1. In0.125Ga0.875As/InP on In0.5Ga0.5As(001): HSE06 with spin–orbit coupling conduction band offset E$_{c}$(InP) − E$_{c}$(In$_{0.125}$Ga$_{0.875}$As) 0.183 eV, valence band offset E$_{v}$(In$_{0.125}$Ga$_{0.875}$As) − E$_{v}$(InP) 0.554 eV, computed E$_{g}$(In$_{0.125}$Ga$_{0.875}$As) 0.657 eV, computed E$_{g}$(InP) 1.39 eV
2. In$_{0.625}$Al$_{0.25}$Ga$_{0.125}$As–In$_{0.25}$Al$_{0.75}$As$_{0.8125}$Sb$_{0.1875}$ heterointerface grown on InP(001): HSE06 with spin–orbit coupling conduction band offset E$_{c}$(In$_{0.25}$Al$_{0.75}$As$_{0.8125}$Sb$_{0.1875}$) − E$_{c}$(In$_{0.625}$Al$_{0.25}$Ga$_{0.125}$As) 0.670 eV, valence band offset E$_{v}$(In$_{0.625}$Al$_{0.25}$Ga$_{0.125}$As) − E$_{v}$(In$_{0.25}$Al$_{0.75}$As$_{0.8125}$Sb$_{0.1875}$) 0.0580 eV, computed E$_{g}$(In$_{0.625}$Al$_{0.25}$Ga$_{0.125}$As) 0.924 eV, computed E$_{g}$(In$_{0.25}$Al$_{0.75}$As$_{0.8125}$Sb$_{0.1875}$) 1.65 eV
3. GaAs0.125Sb0.875/AlAs on In0.425Ga0.575As(001): HSE06 with spin–orbit coupling conduction band offset E$_{c}$(AlAs) − E$_{c}$(GaAs$_{0.125}$Sb$_{0.875}$) -0.256 eV, valence band offset E$_{v}$(GaAs$_{0.125}$Sb$_{0.875}$) − E$_{v}$(AlAs) 1.30 eV, computed E$_{g}$(GaAs$_{0.125}$Sb$_{0.875}$) 0.674 eV, computed E$_{g}$(AlAs) 1.72 eV
4. In0.5625Al0.3125Ga0.125As/In0.75Al0.25As on InP(001): HSE06 with spin–orbit coupling conduction band offset E$_{c}$(In$_{0.75}$Al$_{0.25}$As) − E$_{c}$(In$_{0.5625}$Al$_{0.3125}$Ga$_{0.125}$As) -0.103 eV, valence band offset E$_{v}$(In$_{0.5625}$Al$_{0.3125}$Ga$_{0.125}$As) − E$_{v}$(In$_{0.75}$Al$_{0.25}$As) -0.0878 eV, computed E$_{g}$(In$_{0.5625}$Al$_{0.3125}$Ga$_{0.125}$As) 1.07 eV, computed E$_{g}$(In$_{0.75}$Al$_{0.25}$As) 0.878 eV
5. GaAs$_{0.25}$Sb$_{0.75}$–AlAs heterointerface grown on In$_{0.296}$Ga$_{0.704}$As(001): HSE06 with spin–orbit coupling conduction band offset E$_{c}$(AlAs) − E$_{c}$(GaAs$_{0.25}$Sb$_{0.75}$) -0.174 eV, valence band offset E$_{v}$(GaAs$_{0.25}$Sb$_{0.75}$) − E$_{v}$(AlAs) 1.29 eV, computed E$_{g}$(GaAs$_{0.25}$Sb$_{0.75}$) 0.697 eV, computed E$_{g}$(AlAs) 1.81 eV
6. SrSn$_{0.5}$Ti$_{0.5}$O$_{3}$–SrSnO$_{3}$ heterointerface grown on Ba$_{0.5}$Pb$_{0.5}$TiO$_{3}$(001): a dielectric-dependent hybrid with spin–orbit coupling (remark: this method failed a lab check: barrier for electrons) conduction band offset E$_{c}$(SrSnO$_{3}$) − E$_{c}$(SrSn$_{0.5}$Ti$_{0.5}$O$_{3}$) -1.16 eV
7. In$_{0.9375}$Al$_{0.0625}$As$_{0.3125}$P$_{0.6875}$–ZnTe heterointerface grown on InAs$_{0.5}$P$_{0.5}$(110): HSE06 with spin–orbit coupling (remark: this method failed a lab check: barrier for electrons) conduction band offset E$_{c}$(ZnTe) − E$_{c}$(In$_{0.9375}$Al$_{0.0625}$As$_{0.3125}$P$_{0.6875}$) 1.30 eV
8. InP–In$_{0.625}$Al$_{0.375}$P heterointerface grown on In$_{0.625}$Al$_{0.375}$As(001): HSE06 with spin–orbit coupling conduction band offset E$_{c}$(In$_{0.625}$Al$_{0.375}$P) − E$_{c}$(InP) 0.494 eV, valence band offset E$_{v}$(InP) − E$_{v}$(In$_{0.625}$Al$_{0.375}$P) 0.0380 eV, computed E$_{g}$(InP) 1.31 eV, computed E$_{g}$(In$_{0.625}$Al$_{0.375}$P) 1.84 eV